formula  space group  theory  remark  top optical phonon [cm-1]
BiInSe2Te  R3m  PBE+D3(BJ)  without LO-TO splitting  175